Computed values

[hybrid DFT (HSE06)] diamond cubic Si (Fd-3m), pair made of interstitial Li and In at a substitutional site, lowest-energy structure taken separately for each charge: Ω_rel at q = 0 = 16.8 Å3, rate of change of formation energy with (001) in-plane biaxial tensile strain at charge 0 = -129 meV/%, rate of change of the formation energy with uniaxial-stress tensile strain along [110], q = 0, lowest value over orientations = -69 meV/%, rate of change of the formation energy with uniaxial-stress tensile strain along [110], q = 0, highest value over orientations = -51 meV/%
[hybrid DFT (HSE06)] monoclinic HfO2 (P21/c), interstitial Au, in the lowest form on its migration path (remark: a rival form or path lies close; not checked against measurements): relaxation volume in charge state +3 with the Fermi level at the valence band maximum = 14.5 Å3, relaxation volume at charge +3, Fermi level at the bottom of the conduction band = 14.7 Å3